{"formula": "VS2", "sg": "P-3m1, #164", "case": "sheet, number of layers: 1", "xc": "LDA", "formation energy [eV/atom]": -1.0}